{"compound": "hexagonal zinc monoxide", "space_group": "P63mc", "measured": "ZnO (wurtzite, P63mc): hole mass 0.59 m_e (in the basal plane, B valence band), hole mass 0.59 m_e (along c, A valence band)", "method": "r2SCAN", "hole mass (in the ab plane) [m_e]": 2.0, "hole mass (along c) [m_e]": 2.7}
{"compound": "cubic LaIn2", "space_group": "Fd-3m", "method": "r2SCAN", "energy of formation [eV/atom]": -0.63}
{"compound": "orthorhombic HoYAg2Te4", "space_group": "Cmm2", "method": "r2SCAN+rVV10 shifted to the HSE06 gap", "remark": "4f levels left out", "calculated onset above band gap [eV]": 0.52, "onset of direct absorption at 10 per μm [eV]": 2.54, "direct absorption at 589 nm [per μm]": 2.6, "efficiency of an ideal solar cell 0.5 μm thick by direct absorption [%]": 18.8}
{"compound": "tetragonal La4Cu3O4Se4", "space_group": "I-42m", "method": "r2SCAN", "elastic constant (C11) [GPa]": 148, "elastic constant (C12) [GPa]": 51.5, "elastic constant (C13) [GPa]": 56.0, "elastic constant (C33) [GPa]": 82.1, "elastic constant (C44) [GPa]": 38.7, "elastic constant (C66) [GPa]": 50.4}